DFT-r2SCAN run on LuCoMnSi2 [I-4m2], Ti substituting for Lu, 1 in 5 (remark: doubtful: it includes the strain energy of another functional's geometry) finished: substitution energy = 1.12 eV
DFT-PBE run on CaNi2As2 [I4/mmm], P substituting for As, 1 in 10 finished: substitution energy = -0.50 eV
DFT-PBEsol run on Sn2Si3GeN8 [Pm], In substituting for Sn (site 1 of 2), 1 in 4 finished: substitution energy = 1.56 eV
DFT (LDA) run on rhombohedral ScAl5N6 (scandium aluminum nitride) [R3, no. 146], lead-for-scandium substitution, 1 of 4 replaced finished: substitution energy = 6.55 eV
DFT-r2SCAN run on MgZnO2 [P4/mmm], La substituting for Mg, 1 in 8 (remark: doubtful) finished: substitution energy = 2.19 eV
r2SCAN+D3(BJ) run on trigonal SnPtS4 (tin platinum sulfide) [P-3m1, no. 164], arsenic-for-sulfur substitution (next to 3 Pt), 1 of 16 replaced finished: substitution energy = 1.01 eV
DFT-PBE run on fcc Ti, tin on a lattice site, 1 of 27 replaced finished: substitution energy = -1.40 eV
DFT (LDA) run on SnGe6Pb [P3m1], In substituting for Ge (site 4 of 6), 1 in 24 finished: substitution energy = 0.04 eV
AM05 run on Sb2S3, titanium-for-antimony substitution (3-fold site) in a sheet, 1 of 12 replaced (remark: doubtful: it includes the strain energy of another functional's geometry) finished: substitution energy = -2.09 eV
DFT-PBEsol run on Si3C2Ge [P21], N substituting for C (site 1 of 2), 1 in 8 finished: substitution energy = -0.70 eV
DFT (LDA) run on monoclinic Mg3S2Se [C2/m, no. 12], arsenic-for-sulfur substitution, +2% biaxial strain in the (11-20) plane (cubic {110}), 1 in 8 substituted finished: substitution energy = 3.23 eV
DFT-r2SCAN run on GaAlAsSb [Pmm2], Te substituting for Sb, under -3% of biaxial strain in the (001) plane ({001} on the underlying tetragonal axes), 1 in 8 (remark: doubtful: it includes the strain energy of another functional's geometry) finished: substitution energy = 0.35 eV
DFT-PBE run on In5GaN6 [Pmm2], S substituting for N (site 2 of 4), 1 in 12 finished: substitution energy = -0.26 eV
PBE+D3 run on trigonal Al2NP [P3m1, no. 156], sulfur-for-nitrogen substitution, 1 of 9 replaced (remark: doubtful: it includes the strain energy of another functional's geometry) finished: substitution energy = 0.07 eV
MACE-MPA-0 (machine-learned potential) run on monoclinic ordered Hf0.25Ti0.75Si0.75Ge0.25 [Pm, no. 6], tantalum-for-titanium substitution (site 3 of 3), 1 of 12 replaced finished: substitution energy = 0.50 eV
DFT-PBEsol run on TiNbRu2 [P4/mmm], Co substituting for Ru, 1 in 16 finished: substitution energy = 0.37 eV
SevenNet-0 (machine-learned potential) run on CsCl-type FeRh, iridium-for-rhodium substitution, 1 of 16 replaced finished: substitution energy = 0.12 eV
SevenNet-0 (machine-learned potential) run on willemite-II Si3N4 [I-43d, no. 220], oxygen-for-nitrogen substitution, 1 of 16 replaced finished: substitution energy = -1.25 eV
DFT-PBE run on trigonal BaSr2Ti3O9 (barium strontium titanium oxide) [P-3m1, no. 164], chlorine-for-oxygen substitution (site 2 of 2), 1 of 18 replaced finished: substitution energy = 3.05 eV
DFT-PBEsol run on orthorhombic CdZnSiO4 [I2_12_12_1, no. 24], nitrogen-for-oxygen substitution (site 2 of 2), 1 of 16 replaced finished: substitution energy = 4.58 eV
DFT (LDA) run on ScInAl2O6 [P-3m1], Ge substituting for Al, 1 in 6 (remark: doubtful: it includes the strain energy of another functional's geometry) finished: substitution energy = 5.53 eV
RPBE run on tetragonal MgIn2S4 (magnesium indium sulfide) [I4_1/amd, no. 141], tin-for-indium substitution, 1 of 8 replaced (remark: doubtful: it includes the strain energy of another functional's geometry) finished: substitution energy = 0.93 eV
DFT (LDA) run on rocksalt ZrN, carbon-for-nitrogen substitution, 1 of 16 replaced (remark: doubtful: it includes the strain energy of another functional's geometry) finished: substitution energy = 2.33 eV
DFT-PBE run on LuCu5 [I-4m2], Y substituting for Lu, under -2% of biaxial strain in the (001) plane, 1 in 4 (remark: doubtful: it includes the strain energy of another functional's geometry) finished: substitution energy = 0.03 eV